{"formula": "gas-phase reaction tmeda → 2 CH3N(CH2)CH3", "case": "tmeda: tetramethylethylenediamine", "xc": "ωB97M-V//PBE0-D3(BJ)", "remark": "not checked against measurements", "reaction enthalpy at 298 K [kJ/mol]": 293.9}
{"formula": "the gas-phase reaction Ir(EtCp)(chd) → Ir(EtCp) + chd", "case": "chd: 1,3-cyclohexadiene", "xc": "ωB97M-V//PBE0-D3(BJ)", "remark": "not checked against measurements", "reaction enthalpy at 298 K [kJ/mol]": 454.4}
{"formula": "gas-phase reaction Ge(OMe)4 + H2O → Ge(OH)(OMe)3 + MeOH", "xc": "CCSD(T)//PBE0-D3(BJ)", "remark": "not checked against measurements", "reaction enthalpy at 298 K [kJ/mol]": 3.9}
{"formula": "gas-phase silyl group transfer between MoO2Br2 and SiH4 producing MoO2(SiH3)Br and HBr", "xc": "r2SCAN-D4//ωB97X-D3(BJ)", "remark": "not checked against measurements; a species has a lower, rearranged form", "enthalpy of reaction at 298 K [kJ/mol]": 126.4}
{"formula": "the gas-phase reaction Al(dmap)(CH3)2 → Al(CH3N(CH2)CH2CH(CH3)O)(CH3) + CH4", "case": "dmap: 1-dimethylamino-2-propoxide", "xc": "RPBE//PBE0-D3(BJ)", "remark": "not checked against measurements", "reaction enthalpy at 298 K [kJ/mol]": 62.4}
{"formula": "gas-phase reaction MoO2Br2 → MoOBr2 + O", "xc": "RPBE//PBE0-D3(BJ)", "remark": "not checked against measurements", "reaction enthalpy at 298 K [kJ/mol]": 621.6}
{"formula": "gas-phase reaction Ru(dmpd)2 → Ru(CH3C(CH2)CHC(CH2)CH2)(dmpd) + H", "case": "dmpd: 2,4-dimethylpentadienyl", "xc": "ωB97M-V//PBE0-D3(BJ)", "remark": "not checked against measurements", "reaction enthalpy at 298 K [kJ/mol]": 391.5}
{"formula": "gas-phase ligand exchange RuCp2 + Al(CH3)3 → Ru(CH3)Cp + Al(CH3)2Cp", "xc": "PBE0-D3(BJ)//ωB97X-D3(BJ)", "remark": "not checked against measurements", "enthalpy of reaction at 298 K [kJ/mol]": 295.6}
{"formula": "gas-phase reaction Al(N(CH3)2)(C2H5)2 → Al(N(CH3)2) + CH3CH2CH2CH3", "xc": "PBE0-D3(BJ)", "remark": "not checked against measurements", "reaction enthalpy at 298 K [kJ/mol]": 98.5, "entropy of reaction at 298 K and 1 bar [J/(mol K)]": 138}
{"formula": "gas-phase reaction WO2(NMe2)2 → WO2H(NMe2) + MeN=CH2", "xc": "CCSD(T)//PBE0-D3(BJ)", "remark": "not checked against measurements", "reaction enthalpy at 298 K [kJ/mol]": 170.0}
{"formula": "gas-phase reaction CoCp(CO)2 + C6H5OH → Co(OC6H5)(CO)2 + CpH", "case": "second reactant: a molecular model of a phenolic hydroxyl; surface modeled: an oxidised carbon mask, or a resist", "xc": "ωB97M-V//ωB97X-D3(BJ)", "remark": "not checked against measurements; a ground state's spin is unsure", "enthalpy of reaction at 298 K [kJ/mol]": 110.2, "reaction free energy ΔG at 100 °C and 1 bar [kJ/mol]": 94.6, "reaction free energy ΔG at 200 °C and 1 bar [kJ/mol]": 91.5, "reaction free energy ΔG at 300 °C and 1 bar [kJ/mol]": 88.5, "reaction free energy ΔG at 400 °C and 1 bar [kJ/mol]": 85.7}
{"formula": "the gas-phase reaction CH2CHCHCCCH2 → CH2CCCHCCH + H2", "xc": "PBE0-D3(BJ)", "remark": "not checked against measurements", "reaction enthalpy at 298 K [kJ/mol]": 208.9, "entropy of reaction at 298 K and 1 bar [J/(mol K)]": 126}